First-principles data

Hf on In's site near the interface of amorphous HfO2 on amorphous In2O3, 1.2 Å into the amorphous In2O3 from interface 1, at a site bonded to 5 O by HISS (remark: one site in one model; shallow levels aren't counted) -> stable charge across the gap of amorphous In2O3 1 e